Q: What does DFT-r2SCAN give for Al2Si8C7N3 (P-4m2)?
A: The density is 3.29 g/cm³, the cohesive energy is 6.17 eV/atom and the states at Fermi level is 0.073 per eV per atom.

Task: estimate the DFT-r2SCAN result for NaCo4As12 (Im-3).
Answer: density 6.81 g/cm³, cohesive energy 3.50 eV/atom and states at Fermi level 0.322 per eV per atom

Task: estimate the DFT-r2SCAN result for Ti2CoAl3 (Pmm2).
Answer: density 4.46 g/cm³, energy above competing phases 33 meV/atom, cohesive energy 4.62 eV/atom and states at Fermi level 0.46 per eV per atom

Q: What does DFT-r2SCAN give for HfWN2 (P63/mmc)?
A: The density is 14.96 g/cm³, the energy above competing phases is 468 meV/atom, the cohesive energy is 6.81 eV/atom and the states at Fermi level is 0.18 per eV per atom.

Q: What does DFT-r2SCAN give for Fe4AlB6 (Cmmm)?
A: The density is 5.66 g/cm³, the energy above competing phases is 119 meV/atom, the cohesive energy is 5.52 eV/atom and the states at Fermi level is 0.31 per eV per atom.

Q: What does DFT-r2SCAN give for K2HgCd2Te4 (Ibam)?
A: The density is 5.18 g/cm³, the energy above competing phases is 29 meV/atom and the cohesive energy is 2.22 eV/atom.

Q: What does DFT-r2SCAN give for Ni3Pd (Pmma)?
A: The density is 10.00 g/cm³, the energy above competing phases is 40 meV/atom, the cohesive energy is 4.48 eV/atom and the states at Fermi level is 1.22 per eV per atom.

Task: estimate the DFT-r2SCAN result for Mn2Ni2Sn3 (Pnma).
Answer: density 8.05 g/cm³, energy above competing phases 87 meV/atom, cohesive energy 3.73 eV/atom and states at Fermi level 0.56 per eV per atom

Q: What does DFT-r2SCAN give for Ti29TaN31 (P3m1)?
A: The density is 5.73 g/cm³, the energy above competing phases is 38 meV/atom, the cohesive energy is 6.66 eV/atom and the states at Fermi level is 0.40 per eV per atom.

Q: What does r²SCAN+rVV10 give for La3CNCl2 (R3m)?
A: The density is 5.14 g/cm³, the energy above competing phases is 182 meV/atom and the cohesive energy is 5.60 eV/atom.

Task: estimate the DFT-r2SCAN result for NiAs2O6 (P-31m).
Answer: density 5.79 g/cm³, energy above competing phases -47 meV/atom and cohesive energy 4.36 eV/atom

Task: estimate the DFT-r2SCAN result for Sc5Nb6N12 (R-3m).
Answer: density 6.38 g/cm³, energy above competing phases 54 meV/atom, cohesive energy 6.75 eV/atom and states at Fermi level 0.18 per eV per atom

Task: estimate the DFT-r2SCAN result for Sr3AlHfTaO9 (P3m1).
Answer: density 7.02 g/cm³ and cohesive energy 6.70 eV/atom

Task: estimate the DFT-r2SCAN result for TiCoZn2 (I4/mmm).
Answer: density 7.40 g/cm³, energy above competing phases 119 meV/atom, cohesive energy 3.22 eV/atom and states at Fermi level 0.36 per eV per atom

Task: estimate the DFT-r2SCAN result for Ni6Ag3Cd2In13 (P3m1).
Answer: density 8.41 g/cm³, energy above competing phases 41 meV/atom, cohesive energy 3.03 eV/atom and states at Fermi level 0.33 per eV per atom

Q: What does DFT-r2SCAN give for FeRu3Al4 (Im-3m)?
A: The density is 7.39 g/cm³, the energy above competing phases is 48 meV/atom, the cohesive energy is 5.36 eV/atom and the states at Fermi level is 0.44 per eV per atom.

Q: What does DFT-r2SCAN give for Sr2PtAuC8 (P-6m2)?
A: The density is 6.01 g/cm³, the energy above competing phases is 33 meV/atom, the cohesive energy is 6.39 eV/atom and the states at Fermi level is 0.26 per eV per atom.

Q: What does r²SCAN+rVV10 give for Dy2CF2 (P-3m1)?
A: The density is 8.64 g/cm³ and the energy above competing phases is -102 meV/atom.

Q: What does DFT-r2SCAN give for Mg2CdAs2 (P-3m1)?
A: The density is 4.71 g/cm³, the energy above competing phases is 72 meV/atom and the cohesive energy is 2.56 eV/atom.

Task: estimate the r²SCAN+rVV10 result for Sc22Hf16N39 (P3m1).
Answer: density 8.27 g/cm³, energy above competing phases 34 meV/atom, cohesive energy 7.20 eV/atom and states at Fermi level 0.17 per eV per atom

Q: What does r²SCAN+rVV10 give for Ca3SbAs (Pnma)?
A: The density is 3.33 g/cm³, the energy above competing phases is 25 meV/atom and the cohesive energy is 3.78 eV/atom.

Q: What does DFT-r2SCAN give for ScInI6 (Pnnm)?
A: The density is 4.44 g/cm³, the energy above competing phases is 40 meV/atom and the cohesive energy is 2.75 eV/atom.

Task: estimate the DFT-r2SCAN result for NiTa24S49 (Cm).
Answer: density 6.42 g/cm³, energy above competing phases 11 meV/atom, cohesive energy 5.77 eV/atom and states at Fermi level 0.20 per eV per atom

Task: estimate the r²SCAN+rVV10 result for CuZnTeI (R3m).
Answer: density 5.76 g/cm³, energy above competing phases 66 meV/atom and cohesive energy 2.79 eV/atom

Q: What does DFT-r2SCAN give for KSc5As4Te2 (P-3m1)?
A: The density is 4.74 g/cm³, the energy above competing phases is 40 meV/atom, the cohesive energy is 4.60 eV/atom and the states at Fermi level is 0.13 per eV per atom.

Q: What does DFT-r2SCAN give for Co8Se3S13 (R3)?
A: The density is 5.32 g/cm³, the energy above competing phases is 18 meV/atom, the cohesive energy is 3.91 eV/atom and the states at Fermi level is 0.30 per eV per atom.

Q: What does r²SCAN+rVV10 give for NdOCl (P4/nmm)?
A: The density is 5.90 g/cm³ and the energy above competing phases is -204 meV/atom.

Task: estimate the DFT-r2SCAN result for W42Tc6Si11 (Pm).
Answer: density 15.97 g/cm³, energy above competing phases 28 meV/atom, cohesive energy 7.31 eV/atom and states at Fermi level 0.30 per eV per atom

Q: What does rev-vdW-DF2 give for KAgS (P4/nmm)?
A: The density is 4.26 g/cm³ and the energy above competing phases is 39 meV/atom.

Q: What does r²SCAN+rVV10 give for Y6N5 (C2/m)?
A: The density is 5.65 g/cm³, the energy above competing phases is 10 meV/atom, the cohesive energy is 6.39 eV/atom and the states at Fermi level is 0.18 per eV per atom.

Task: estimate the r²SCAN+rVV10 result for TaN2H2 (R3m).
Answer: density 8.01 g/cm³, energy above competing phases 92 meV/atom and cohesive energy 5.26 eV/atom

Q: What does DFT-r2SCAN give for MnRh2Hg (P2_1/m)?
A: The density is 12.20 g/cm³, the energy above competing phases is 113 meV/atom, the cohesive energy is 3.77 eV/atom and the states at Fermi level is 0.71 per eV per atom.